Task: estimate the hybrid DFT (HSE06) result for Sn on Zn's site next to a vacancy of Zn in wurtzite ZnO [P63mc] (charge +2, spin 1, about Cs symmetry, nucleus: Zn with 4 O at 1.94 to 2.02 Å, 2.02 Å from the atom with the most spin, mean of 2 alike) (remark: the isotropic part lacks core polarization).
Answer: principal ⁶⁷Zn hyperfine value (smallest in size) -6.58 MHz, principal ⁶⁷Zn hyperfine value (middle in size) -9.49 MHz and principal ⁶⁷Zn hyperfine value (largest in size) -9.85 MHz